RbMg3ZnPAs2 (Pmm2) / optB88-vdW / cell volume per atom: 24.6 Å³ per atom